Simulation summary

According to r²SCAN, hexagonal Ba5Al5Si [P-6m2] has a V_zz(Si) of 0.27 ×10²¹ V/m² and an asymmetry parameter η of the Si EFG tensor of 0.00.
According to r²SCAN, monoclinic Ca2ScPaS6 [P2_1/c] has a V_zz(Ca) of -1.90 ×10²¹ V/m², an asymmetry parameter η of the Ca EFG tensor of 0.74, a magnitude of the Ca quadrupole coupling constant of 1.88 MHz, a frequency of the uppermost Ca NQR line of 0.378 MHz, a V_zz(Sc) of -0.97 ×10²¹ V/m² and an asymmetry parameter η of the Sc EFG tensor of 0.56.